According to r²SCAN, Ti2CuAl (P21/m) (+2.4% uniaxial strain along [100]) has a lattice parameter a of 5.792 Å, a cell length b of 2.883 Å, a c-axis lattice parameter of 7.873 Å, a ρ of 5.044 g/cm³, a mean nearest-neighbor separation of 2.623 Å and a shortest Cu–X distance (X in the first shell) of 2.507 Å.

At the HISS level, Mn2Ni4PtPd (Pmmm) (+2.25% biaxial strain in the (001) plane, other dimensions held) shows a calculated E_gap of 0.00 eV.

According to PET-OMat-S (machine-learned potential), monoclinic Sr2Cu2SnSe5 (C2/m) has a min. optical phonon freq. at Γ (imag. as negative) of 33.48 cm⁻¹.

According to PBEsol, Co3Ni5 (I-4m2) (on the lattice of Rh3Ni5) has a mean nearest-neighbor separation of 2.526 Å and an average nearest-neighbor distance at the 12-coordinate Co site of 2.544 Å.

At the PET-OMat-S (machine-learned potential) level, orthorhombic LiMnPO (Pmma) shows an atomic volume of 14.3 Å3/atom.

At the r2SCAN+rVV10 level, tetragonal LuFe2CoC (P4/mmm) shows an enthalpy of formation of 0.02 eV atom⁻¹.

At the PBEsol level, trigonal RuCo6Ag3 (P3m1) (+2.4% uniaxial strain parallel to [1-100]) shows a calculated E_gap of 0.00 eV.

According to HSE06, monoclinic Ag2CdSiSe3Te (Cm) (at p = 0.5 GPa) has a calculated lowest direct band-gap energy E_dir of 1.298 eV and a hole eff. mass (directional harmonic avg.) of 0.811 mₑ.

At the HSE06+D3(BJ) level, C12H12S4 (P21/c) (at 3 GPa) shows an electron effective mass of 6.62 mₑ.

At the LDA level, cubic VWMnGe (F-43m) (remark: not the ground state; doubtful) shows an average DOS within approximately ±0.2 eV of the Fermi level of 0.853 states/eV per atom and an average Fermi velocity of 3.076 10⁵ m/s.

At the r²SCAN level, orthorhombic BaCrO4 (Pnma) shows an energy at which optical absorption first reaches 10 per micrometre of 3.076 eV, a reflectance at 589 nm of 16.33 %, a refractive index n (λ = 589 nm) of 2.357, a k at 589 nm of 0.000 and a refractive index n (λ = 193 nm) of 2.349. In the lab, BaCrO4 (Pnma) shows a refractive index of 1.96 (hashemite, at 589 nm, orthorhombic).

At the r²SCAN level, Y6CdIn5 (Cmmm) shows a ρ of 6.399 g/cm³, a mean nearest-neighbor separation of 3.233 Å, a lattice parameter a of 5.320 Å, a cell length b of 15.97 Å, a c-axis lattice parameter of 7.454 Å and an average nearest-neighbor distance at the 8-coordinate Cd site of 3.247 Å.

According to HSE06+D3, GeBr4 (C2/c) (at 8 GPa) has a calculated lowest direct band-gap energy E_dir of 3.917 eV and a hole eff. mass (directional harmonic avg.) of 0.602 mₑ.

According to SevenNet-0+D3(BJ) (machine-learned potential), triclinic Cd4ZnHgSe6 (P1) has a B_0 of 51 GPa.

At the LDA level, hexagonal Ti5Ge (P-62m) shows an average DOS within approximately ±0.2 eV of the Fermi level of 1.199 states/eV per atom.

At the HSE06+D3(BJ) level, triclinic PdTe2Br6 (P-1) (at p = 8 GPa) shows a calculated E_gap of 1.49 eV.